Ag5CuGaSn (Pmm2), +1.5% uniaxial strain along [100] by DFT-PBEsol → density of electronic states g(E) within roughly 0.2 eV on either side of the Fermi level 0.281 states/eV per atom
AuC$_6$ (P6/mmm, No. 191) by r2SCAN+SOC (remark: doubtful: it relaxed to a cell whose proportions differ from the given one's by over 8%) → density of electronic states g(E) within roughly 0.2 eV on either side of the Fermi level 0.179 states/eV per atom
RuSi2 (Fm-3m), on the lattice of CoSi2 by DFT-PBE → density of electronic states g(E) within roughly 0.2 eV on either side of the Fermi level 0.605 states/eV per atom, elastic stiffness coefficient c$_{11}$ 316.3 GPa, elastic stiffness coefficient c$_{12}$ 357.4 GPa, elastic stiffness coefficient c$_{44}$ -40.38 GPa
CuTiO$_2$ (R$\bar{3}$m, No. 166), (0001)-plane biaxial strain: +4.5%, cell clamped out of plane by DFT-PBEsol → density of electronic states g(E) within roughly 0.2 eV on either side of the Fermi level 0.758 states/eV per atom, mean Fermi velocity ⟨v$_F$⟩ 2.220 10⁵ m/s, strain energy per atom 39.55 meV atom⁻¹, mean in-plane stress (negative in compression) 11.77 GPa
TaWS$_3$Se (P3m1, No. 156), (0001) in-plane biaxial strain of +1% by PBE+D3(BJ) → density of electronic states g(E) within roughly 0.2 eV on either side of the Fermi level 0.410 states/eV per atom, strain energy per atom 2.945 meV atom⁻¹, mean in-plane stress (negative in compression) 2.566 GPa
InTaO$_2$S$_2$ (Cmmm, No. 65) by DFT-PBE (remark: doubtful) → density of electronic states g(E) within roughly 0.2 eV on either side of the Fermi level 0.169 states/eV per atom
NbSe2, sheet, +2% uniaxial strain along a shortest lattice vector by WC → density of electronic states g(E) within roughly 0.2 eV on either side of the Fermi level 0.918 states/eV per atom, strain energy per atom 3.193 meV atom⁻¹, uniaxial membrane stress (negative in compression) 1.501 N/m
YTiO3 (P63/mmc) by vdW-DF2 → density of electronic states g(E) within roughly 0.2 eV on either side of the Fermi level 0.531 states/eV per atom, spin polarization around the Fermi energy 51.06 %, maximum site-projected spin moment 0.199 μB; vs experiment: YTiO3 (Pnma): ordered moment 0.77 μB (powder, for Ti, low temperature, neutron diffraction)
ordered Mg$_{0.5}$Zn$_{0.5}$ (Pm$\bar{3}$m, No. 221) by LAK → density of electronic states g(E) within roughly 0.2 eV on either side of the Fermi level 0.286 states/eV per atom, mean Fermi velocity ⟨v$_F$⟩ 13.14 10⁵ m/s
beta-MoGe2 (I4/mmm), +1% biaxial strain in the (001) plane, other dimensions held by revTPSS → density of electronic states g(E) within roughly 0.2 eV on either side of the Fermi level 0.205 states/eV per atom, mean Fermi velocity ⟨v$_F$⟩ 3.926 10⁵ m/s
Zr$_4$Al$_3$ (P6/mmm, No. 191), (0001) in-plane biaxial strain of -2.4% by DFT-PBEsol → density of electronic states g(E) within roughly 0.2 eV on either side of the Fermi level 0.554 states/eV per atom, strain energy per atom 17.60 meV atom⁻¹, mean in-plane stress (negative in compression) -6.236 GPa
NaMoC3 (Pm-3m) by r2SCAN+rVV10 → density of electronic states g(E) within roughly 0.2 eV on either side of the Fermi level 0.643 states/eV per atom